DFT results

near-surface O out-diffusion in Ru(10-11), 1.5 O atoms/nm², from the lowest-energy site at a depth of 2.15–4.3 Å to the lowest-energy site within 2.15 Å below the surface; BEEF-vdW on rescaled rev-vdW-DF2 geometries (remark: the same calculation in rev-vdW-DF2 missed its lab check); Ea (overall, without ZPE): 1.23 eV